Calculated properties

At the PBEsol level, tetragonal CuMnZn6 (P4/mmm) (remark: doubtful: it relaxed to a cell whose proportions differ from the given one's by over 8%; without LO-TO splitting) shows a highest zone-center phonon of 230 cm⁻¹.
At the PBEsol level, trigonal CaGa2Si2 (P-3m1) (remark: without LO-TO splitting) shows a highest zone-center phonon of 324 cm⁻¹.
At the PBEsol level, tetragonal LuNbSi (P4/nmm) (same cell size and shape as YNbSi) (remark: without LO-TO splitting) shows a highest zone-center phonon of 299 cm⁻¹.
According to r²SCAN+D3(BJ)-ATM, orthorhombic potassium cyanide (Pmmn) (remark: without LO-TO splitting) has a highest zone-center phonon of 2150 cm⁻¹.
At the PET-OMAD-S (machine-learned potential) level, orthorhombic AsBInP (Pmm2) (remark: without LO-TO splitting) shows a highest zone-center phonon of 632 cm⁻¹.
At the PBEsol level, hexagonal Al4C4Si (+2.25% uniaxial deformation along [11-20]) (remark: without LO-TO splitting) shows a highest zone-center phonon of 890 cm⁻¹.
According to HSE06, tetragonal CoInSc2 (P4/mmm) (-1% (100) biaxial strain) (remark: without LO-TO splitting) has a highest zone-center phonon of 265 cm⁻¹.
According to PBEsol, α-germanium(II) telluride (R3m) (1 GPa) (remark: without LO-TO splitting) has a highest zone-center phonon of 115 cm⁻¹. In experiments on GeTe (rhombohedral, R3m) at ambient pressure, the highest zone-centre phonon is 122 cm⁻¹ (A1 mode, Raman).
According to r²SCAN, CdAgBi (P63mc) (on the lattice of SrAgBi) (remark: without LO-TO splitting) has a highest zone-center phonon of 131 cm⁻¹.
According to PBEsol, trigonal Al2C4Ti5V (P3m1) (remark: without LO-TO splitting) has a highest zone-center phonon of 681 cm⁻¹.
According to PBEsol, Ga7As6N (I-4m2) (remark: without LO-TO splitting) has a highest zone-center phonon of 401 cm⁻¹.
According to PET-OMat-S (machine-learned potential), Nb2PbC (P63/mmc) (on the lattice of Nb2GaC) (remark: without LO-TO splitting) has a highest zone-center phonon of 696 cm⁻¹.